compound	space group	theory	remark	formation energy [eV/atom]	measured
AuNiCu4Ga4	P4mm, #99	PBE	doubtful: it includes the strain energy of another functional's geometry	-0.02	-
MnMoP2	P-3m1, #164	PBE	doubtful: it includes the strain energy of another functional's geometry	-0.55	-
HfZrSi2O8	Amm2, #38	SCAN	doubtful: it includes the strain energy of another functional's geometry	-2.94	-
MnFePt2	Pmmm, #47	PBE	doubtful: it includes the strain energy of another functional's geometry	-0.31	-
In7GaAs8	Pmm2, #25	PET-OMAD-S (machine-learned potential)	-	-0.20	-
CdZnS2	P3m1, #156	r2SCAN	-	-0.85	-
palladium disulfide (PdS2)	P-3m1, #164	PBE	doubtful: it includes the strain energy of another functional's geometry	-0.17	PdS2 (Pbca): formation enthalpy = -81.2 kJ/mol, or -0.281 eV/atom (298 K)
Al2NP	P-6m2, #187	rev-vdW-DF2	-	0.06	-
In3PAs2	P63mc, #186	PBEsol	-	-0.19	-
In6ScBN8	P-42m, #111	LDA	doubtful: it includes the strain energy of another functional's geometry	-0.62	-
CuNi4AlSe8	F-43m, #216	PBE	-	-0.33	-
YScGaN3	P3m1	PBEsol	-	-1.28	-